Computed values

| Compound | Case | Method | E_strained − E_unstrained [meV/atom] | avg. in-plane stress (+ = tension) [GPa] |
|---|---|---|---|---|
| face-centered cubic La | +1% biaxial strain in the (001) plane | CHGNet 0.3.0 (machine-learned potential) | -0.339 | -0.159 |